We ran HSE06 + one-dimensional multiphonon theory on the Al-vacancy pair (Al_Ga–V_O) in β-gallium oxide (C2/m) (CN(O site) = 3 Ga at 1.91 Å on average, CN(Ga site) = 6 O at 2.00 Å on average, total moment 1 μ_B in the +1 charge state and 0 μ_B in the 0 charge state, using the metastable structure of the 0 charge state) (remark: one charge is never the lowest (negative U); the pair isn't bound at some charges; near or past the s-wave limit, so it only shows fast capture; such values missed their lab check badly, and real capture can be far faster) and found that its electron capture cross section by direct multiphonon emission at 300 K for the defect in charge state +1 is 3.4e-12 cm², its electron capture cross section by direct multiphonon emission at 150 K for the defect in charge state +1 is 6.8e-12 cm², its electron capture cross section by direct multiphonon emission at 450 K for the defect in charge state +1 is 2.2e-12 cm², its electron trapping coefficient at 300 K via direct multiphonon emission, trap charge state +1 prior to capture is 7.6e-05 cm³/s and its E_σ for electron capture near 300 K, initial charge state q = +1 is -0.03 eV.
When the As-Sb pair (As_Si–Sb_Si) in diamond cubic silicon (total magnetic moment 0 μB for q = +2 and 1 μB for q = +1) is calculated with HISS (remark: the pair isn't bound at some charges), the ΔQ (+2/+1) is 1.43 amu^½ Å and the largest atomic displacement between the +2 and +1 charge states is 0.09 Å.
When (001)-oriented polar orthorhombic HfO₂ (space group Pca2_1) between short-circuited titanium-terminated TiN(111) electrodes (8 cation planes thick, rock-salt TiN strained to fit the film, abrupt single-domain model, polarization counted from cubic fluorite, with 1/2 O added and 1/2 H added for each outermost cation at its top interface, at the top electrode) is calculated with RPBE on r2SCAN+rVV10 geometries (remark: the same calculation in r2SCAN+rVV10 missed its lab check; includes any change in the interface's bonding), the ΔΦ_B for electrons (P away from electrode − P toward electrode) is -0.05 eV.
We ran r2SCAN on HSE06 geometries on the F-vacancy pair (F_O–V_O) in zircon-type ZrSiO₄ (charge -2, spin 1/2, about Cs symmetry, nucleus: O with 1 Si at 1.73 Å and 2 Zr at 2.10 to 2.23 Å, 3.89 Å from the atom with the most spin, mean of 2 alike) (remark: in a test radical the isotropic part was over 25% off the all-electron value) and found that its isotropic hyperfine parameter a for ¹⁷O is -19.8 MHz and its anisotropic ¹⁷O hyperfine coupling constant b (A∥ = a + 2b) is -1.23 MHz.
We ran optB86b-vdW on bilayer GaSe-structure Ga₂SeTe in AbbA BccB stacking with Se faces meeting at the interface (Te-Ga-Ga-Se below, Se-Ga-Ga-Te above) (sites labeled bottom to top, uppercase for anions and lowercase for cations) (remark: not checked against measurements; sensitive to the choice of valence shells) and found that its van der Waals gap (distance between facing atomic planes) is 3.133 Å.
When a normal Ge-Ge bond close to the Ge(001)/GeO₂ interface in model 2 (0.0 Å into the Ge from interface 1, total charge 0, reaction: Ge-Ge + H2 → Ge-H + H-Ge) is calculated with r2SCAN (remark: one path at one site in one model; only H's modes are counted; not checked against measurements), the ZPE correction to the forward barrier (H) is -0.047 eV, the ZPE correction to the forward barrier (D) is -0.033 eV, the zero-point contribution to the barrier of the back reaction with hydrogen is -0.072 eV, the ZPE(transition state) − ZPE(final state) for deuterium is -0.051 eV, the reaction-energy shift from zero-point motion for ¹H is 0.025 eV and the ΔZPE of reaction for D is 0.018 eV.
We ran DD-r2SCAN on N on O's site next to Y on Hf's site in HfSiO4 (I41/amd) (in its lowest form at each charge) (remark: the pair may not be bound; not checked against measurements) and found that its relaxation volume in charge state -1 with the Fermi level at the valence band maximum is 11.6 Å3 and its Ω_rel for q = -1 with E_F at the conduction-band minimum is 7.7 Å3.
We ran rev-vdW-DF2 on the reaction Ni(CH2CHCH2)(Cp)* → Ni(CH2CHCH2)* + (Cp)* on Ni-terminated δ-Ni2Si(100) (axes b < a < c) precovered with 7.6 H per nm² (1.05 nm² cell) (remark: this method missed its lab check on clean surfaces' barriers; the layer rearranges into a higher form than its reference, and a lower one may exist; it binds differently on the clean surface) and found that its E_TS(covered) − E_TS(clean), both relative to the gas phase is 1.17 eV.
We ran PBEsol ΔSCF on r2SCAN+rVV10 geometries on a C atom (bonded to 2 C and F; one of 2 alike) of intact adsorbed hexafluorobutadiene on pristine monoclinic HfO₂(1̄11) (θ = 0.76 nm⁻²) (remark: its lab check passed, but had no case like this; at best metastable, as a reacted form is lower) and found that its C 1s BE (vs. E_vac of the adsorbate-free surface, one-point calibration to experiment) is 292.25 eV.
We ran LC-ωPBE-D3(BJ)/SMD//B3LYP-D4 on F⁻-mediated hydrolysis of the Si–O linkage in the SiO₂ model compound Si(OSiH₃)₂F-OSiH₃ under aqueous conditions (1 M etchant, 3 more waters treated explicitly, associative channel) (remark: this method missed its lab check; in ωB97M-V/SMD it lies below a neighboring minimum, so is no barrier from that side) and found that its free energy of the third transition state (2 hydrogen transfers) relative to the isolated reactants at 25 °C is 48.8 kJ/mol.
When a Zn atom (bonded to 4 O; 3.64 Å from the defect) at an O vacancy holding two H (charge +2; as one H on metal and a hydroxyl; the missing O was bonded to 2 Ga and 1 Zn; nearest metals Ga at 1.7 Å, Zn at 2.0 Å, Ga at 2.5 Å, Zn at 2.9 Å and Ga at 3.1 Å) in amorphous Ga-Zn oxide (Ga:Zn = 2:1) is calculated with r2SCAN (remark: such values missed their lab check; a learned potential made the glass; includes a lasting rearrangement of the glass), the ⁶⁷Zn quadrupolar coupling constant C_Q is -20.9 MHz and the EFG tensor asymmetry is 0.21.
We ran r2SCAN on W at the Sn position in zinc orthostannate (P4₁22) and found that its Bader charge of the W atom in charge state +2 is 3.11 e.